Calculated properties

According to HSEsol, hexagonal intermetallic Fe3Sn (P63/mmc, #194) (-0.5% biaxial strain parallel to (10-10)) has a mean density of states in a window of roughly ±0.2 eV centred on EF of 0.309 states/eV per atom, a spin polarisation near the Fermi level of -20.75 % and a largest local spin magnetic moment μ_spin of 3.011 μ_B. Experimentally, unstrained Fe3Sn (D0_19, P63/mmc) has an ordered moment of 2.27 μB (for Fe, 77 K).